crystal, space group, case, method, remark, result
YSc4, "I4/mmm, no. 139", "V_Sc[0] (next to 12 Sc), 25-atom simulation cell", HSE06, -, density of states within about 0.4 eV of the Fermi energy 1.405 states/eV per atom
Cr2CoB2 (101) surface, "P4/mbm, no. 127", 6.5 Å thick film, PBEsol+DMFT, -, largest lasting magnetic moment of any d shell in the paramagnetic regime 3.948 μ_B; highest instantaneous on-site magnetic moment of the d electrons 4.105 μ_B
Mg4Hg6Te3S5Se2, C2, -, HSE06, -, theoretical density 5.914 g/cm^3; nearest-neighbor distance averaged over all atoms 2.571 Å; a 6.113 Å; unit cell dimension b 30.14 Å; lattice parameter c 6.100 Å; conventional unit cell angle β 89.99 degrees
Fe6Co2Pd3Ni, "P4mm, no. 99", "Cu_Co (site 2 of 2), 12.5% Cu doping", PBEsol, -, density of states within about 0.4 eV of the Fermi energy 0.830 states/eV per atom; spin polarization near the Fermi level -54.93 %; total magnetic moment per cell 85.1 μ_B; largest local magnetic moment (spin contribution) 2.946 μ_B
Sc3BiTe2, "I4/mmm, no. 139", -, r²SCAN, -, density of states within about 0.2 eV of the Fermi energy 0.639 states/eV per atom
YScPt4Al2, "P-6m2, no. 187", "V_Al[0], vs. pure elements, 32 atoms/cell", PBEsol, doubtful, E_form 3.0 eV
Pt4PdNi3Ge8, "Cm, no. 8", "Cu_Ni (site 3 of 3), 1 of 6 replaced", SOGGA, doubtful: it includes the strain energy of another functional's geometry, ΔE_sub 1.0 eV
Sn4Ge3Si5, "Pm, no. 6", "V_Ge[0] (site 2 of 3), vs. pure elements, 24 atoms/cell", PBEsol, doubtful, E_form 1.5 eV
BaCaCdAs2 (110) surface, "Cmc2_1, no. 36", 8.6 Å thick film, r²SCAN, -, surface energy per unit area 0.9 J/m2
Sr5Si2As, "Fmmm, no. 69", "Ge_As, 1 of 4 replaced", r²SCAN, -, density of states within about 0.4 eV of the Fermi energy 0.331 states/eV per atom
LaPdSi (11-20) surface, "P6_3/mmc, no. 194", 8.4 Å thick film, HSE06, -, work function 3.8 eV
TaRe3S4Te4, "R3m, no. 160", "Sb_S (next to 3 Re), 1 of 16 replaced", r²SCAN, -, density of states within about 0.4 eV of the Fermi energy 0.424 states/eV per atom
InAl3P2As2, "P-4m2, no. 115", "As_P[0], 32-atom simulation cell", PBEsol, -, theoretical widest gap in the density of states around EF 1.180 eV; theoretical HOMO-LUMO energy gap ΔEHL 1.180 eV
Li2AgAsS4 (100) surface, "I-42m, no. 121", 5.5 Å thick film, GAM, -, theoretical lowest direct bandgap 2.225 eV
Pd3NiZn2, "Cmmm, no. 65", -, PET-OMat-S (machine-learned potential), -, isotropic shear modulus μ (Hill approximation) 33.40 GPa; E_VRH 93.32 GPa; Poisson's ratio (Voigt–Reuss–Hill average) 0.397; longitudinal sound velocity vl (polycrystalline) 4.401 km/s; vt (polycrystal) 1.820 km/s; Debye temperature derived from elastic moduli 254.6 K
CsLiPbSe2, -, "(001) film, about 10 Å thick (on the ordered crystal's own axes), with K for the outermost Cs", HSE06, -, theoretical lowest direct bandgap 2.321 eV
Zr6FeAl2, P-62m, "neutral Al-on-Zr antisite (14-fold site), 27-atom cell", PBEsol, -, max. displacement of host atoms 0.044 Å
InGa5Sb6, "P-4m2, no. 115", "Cd_Ga (site 3 of 3), 1 of 10 replaced", HSE06, -, theoretical widest gap in the density of states around EF 0.340 eV; theoretical HOMO-LUMO energy gap ΔEHL 0.000 eV
LaVO3, -, "(100) surface slab, ≈8 Å thick, O → Se substitution at the outermost O sites", r²SCAN, -, net spin moment 0.4 Bohr magnetons per atom
LiTl2GaF6 (11-20) surface, "P-3m1, no. 164", 8.8 Å thick film, r²SCAN, -, surface energy per unit area 0.1 J/m2
Sc4CoNi3 (110) surface, "P4/mmm, no. 123", 8.8 Å thick film, PBEsol, -, density of states within about 0.2 eV of the Fermi energy 0.675 states/eV per atom; largest local magnetic moment (spin contribution) 0.000 μ_B
Hf2PtGa2, "C2/m, no. 12", -, PBEsol, without LO-TO splitting, top zone-centre optical mode 248 cm^-1
Mg3HgS4, Pmn21, "As substituting for S (site 1 of 3), 1 in 16", r2SCAN0, doubtful: the cell isn't fully relaxed, theoretical widest gap in the density of states around EF 2.299 eV; theoretical HOMO-LUMO energy gap ΔEHL 2.299 eV; total magnetic moment per cell 1 μ_B; largest local magnetic moment (spin contribution) 0.435 μ_B
GaB3N3P, "P3m1, no. 156", -, r2SCAN+rVV10, -, theoretical widest gap in the density of states around EF 0.929 eV; theoretical HOMO-LUMO energy gap ΔEHL 0.929 eV